Formula, Space group, System, Functional, Bader charge of N (one atom 3.0 Å from the defect's centre) [e], Bader charge of N (one atom 3.2 Å from the defect's centre) [e], Bader charge of Si (mean over 2 atoms 3.2 Å from the defect's centre) [e], Bader charge of Si (one atom 3.4 Å from the defect's centre) [e], Bader charge of Si (mean over 2 atoms 3.5 Å from the defect's centre) [e], Bader charge of N (one atom 3.5 Å from the defect's centre) [e]
beta-Si3N4, P63/m, "B on Si's site next to C on N's site, charge 0, on the N site with 3 Si at 1.73 Å", DFT-r2SCAN, -2.32, -2.31, 3.08, 3.09, 3.06, -2.31